DFT results

crystal & symmetry & system & theory & remark & result \\
\hline
amorphous In-Zn-O with In:Zn = 1:1 & - & Zn atom (bonded to 4 O; 3.02 Å from the defect) at an O vacancy (charge 0; the missing O was bonded to 1 In and 3 Zn; nearest metals Zn at 1.4 Å, Zn at 1.8 Å, Zn at 1.9 Å, In at 2.3 Å and Zn at 3.0 Å) & r2SCAN & not checked against measurements; a learned potential made the glass; with the core hole its sign may differ & initial-state zinc 1s core-electron binding energy minus its mean value in the film without defects 0.01 eV; initial-state chemical shift of the Zn 1s XPS binding energy from the same atom's defect-free value 0.11 eV \\
a-Ta$_{2}$O$_{5}$ (4.7 OH/nm²) & - & reaction O-H* + RuCpEt(CO)2 → O-Ru(C5H5)(CO)2* + C2H6 (RuCpEt(CO)2 = dicarbonyl(cyclopentadienyl)(ethyl)ruthenium), 10 Pa gas pressure, 1.27 nm² cell & transition-state theory on optB88-vdW//r2SCAN+rVV10 & r2SCAN+rVV10 missed its lab check on sticking probabilities; one patch of a glass that a learned potential made; the slab has a lower form & log10 of the site-normalised net rate (s⁻¹) at 150 °C, parallel reactions not considered 0.6; log10 of the site-normalised net rate (s⁻¹) at 250 °C, parallel reactions not considered 0.4; log10 of the site-normalised net rate (s⁻¹) at 350 °C, parallel reactions not considered 0.1; log10 of the site-normalised net rate (s⁻¹) at 450 °C, parallel reactions not considered -0.2 \\
NW & Pm$\bar{3}$m, #221 & Ru$_{\mathrm{N}}$ defect & r2SCAN & not checked against measurements & E$_{sol}$(Ru) vs. bulk Ru and N$_{2}$ 2.75 eV \\
formation of Mo(NH)Br$_{2}$* and H* from Mo(NH$_{2}$)Br$_{2}$* on the Mo/N-terminated β-Mo$_{2}$N(001) slab & - & - & RPBE//rev-vdW-DF2 & - & E$_{TS}$ − E$_{IS}$, with the adsorbed reactant as initial state 1.31 eV \\
gas-phase ligand exchange MoH2Cp2 + SiH3N(CH3)2 → MoH(N(CH3)2)Cp2 + SiH4 & - & - & r2SCAN-D4//ωB97X-D3(BJ) & not checked against measurements & 298 K reaction enthalpy 78.4 kJ/mol \\
a-Al$_{2}$O$_{3}$ & - & one H2 molecule, static geometry at the minimum-energy site of one simulation cell, centre 2.61 Å from the closest atom of the guest-free glass, closest contact H···O = 2.32 Å & r2SCAN+rVV10 & a learned potential made the glass & q$_{Bader}$(molecule) -0.01 e; bond distance within the molecule 0.747 Å; displacement of the most displaced atom of the amorphous host 0.07 Å; host strain energy 0.02 eV \\
Si(001)/Si$_{4}$O$_{5}$N$_{2}$ interface & - & Si dangling bond (backed by three Si, a model of the Pb1 centre) with B in place of the Si near the interface, 1.1 Å from interface 2 on the Si side & HSE06 & one site in one model; one charge is only metastable; this method missed its lab check & thermodynamic charge-state transition energy (0/-1) from the top of the silicon valence band 1.17 eV \\
rutile-type TiO$_{2}$ with 3 Hf substituted for Ti per 8 formula units & - & one quasi-random cell, stress-free, space group Imm2 & PBEsol & not checked against measurements & calculated band-gap energy 2.35 eV \\
CH$_{3}$C(CH$_{3}$)O* → CH$_{3}$C(CH$_{2}$)O* + H* on Ru(0001) & - & - & harmonic transition-state theory on RPBE//rev-vdW-DF2 & - & log10 of the backward rate constant in site⁻¹ s⁻¹ at 300 °C and unit coverages 5.5; log10 of the reaction probability per incident gas molecule at 300 °C -9.9 \\
clean (110)-oriented RuAl surface & - & C atom (bonded to H, 2 C and Hf) of intact adsorbed HfCp(NMe2)3, adsorbed at a surface density of 1.00 × 10¹⁴ per cm² & r2SCAN ΔSCF on r2SCAN+rVV10 geometries & not checked against measurements; partly dissociated, with a bond stretched by over 18%; at best metastable, as a reacted form is lower & core-level C 1s binding-energy shift (relative to C bonded to H, 2 C and Hf in gaseous HfCp(NMe2)3, after adding the adsorbate-free surface's work function) -1.68 eV; initial-state part of the C 1s shift (relative to C bonded to H, 2 C and Hf in gaseous HfCp(NMe2)3, after adding the adsorbate-free surface's work function) 0.63 eV; final-state (screening) part of the C 1s shift (relative to C bonded to H, 2 C and Hf in gaseous HfCp(NMe2)3, after adding the adsorbate-free surface's work function) -2.31 eV \\
RhAl(110)/SiO$_{2}$(0001) coincidence interface (α-quartz, O-terminated), Si on Al site & - & solute coverage 1 atom per 1.25 nm², 10:6 coincidence cell, 0° rotation, SiO$_{2}$ strained 0.9% and -1.1% & r2SCAN & this method missed its lab check; an idealized interface, with no sites tried inside the SiO2; the partner has distorted; the conductor would break within itself first; the fracture surfaces are metastable; the bare oxygen-rich face may have a lower form & Rice-Wang embrittlement energy per solute atom, signed negative for embrittlers and positive for cohesion enhancers, solute ending up on the RhAl fracture surface -1.32 eV; ΔW$_{sep}$ (solute on the RhAl fracture surface) -0.17 J m-2 \\
InP (F-43m) with Cd on 3.7% of the In sites (7.3×10²⁰ cm⁻³) & - & periodic array of neutral dopants, at the undoped r2SCAN+rVV10 lattice, no spin-orbit coupling & TASK on r2SCAN geometries & not checked against measurements & number of free holes per dopant atom 1 \\